| Compound | Symmetry | Method | Remark | Calculated band-gap energy [eV] |
|---|---|---|---|---|
| C₂H₄AgN₅O₅ | Cc | HSE06 | - | 4.59 |
| Li₃Zn(CO₃)(PO₄) | P2₁ | HSE06 | - | 6.55 |
| Ba2Cu(BO3)2 | C2/m | HSE06 | - | 3.87 |
| LiMn₂Cr₃O₈ | R3m | HSE06 | - | 2.33 |
| TlPrP₂S₇ | P2₁/c | HSE06 | 4f levels left out | 3.37 |
| YMo2Ge2C | P4/mmm | r2SCAN | - | 0.00 |
| CuCr2O7·2H2O | P21/c | HSE06 | - | 3.44 |
| AgIrCl₆ | C2 | HSE06 | - | 0.91 |
| Sr₂Zn₆In | P3̄m1 | r2SCAN | - | 0.00 |
| NaMnP | P4/nmm | HSE06 | - | 1.68 |
| BaNi2In5 | Immm | r2SCAN | - | 0.00 |
| Cs₃MnF₅ | I4/mcm | HSE06 | - | 5.34 |
| Gd4Po3S4 | C2/m | HSE06 | - | 1.65 |
| CuCoFeF6 | P42nm | HSE06 | - | 1.32 |
| Cm₅PS₄ | R3̄m | r2SCAN | - | 0.00 |
| Bi₂FeTiO₆ | P1 | HSE06 | - | 2.24 |